Simulation summary

crystal & symmetry & case & theory & remark & average electron effective mass [mₑ] \\
\hline
monoclinic AlGaHfMoO$_{8}$ & Cm & +2.4% biaxial strain in the (010) plane, other dimensions held & r2SCAN & doubtful & 2.21 \\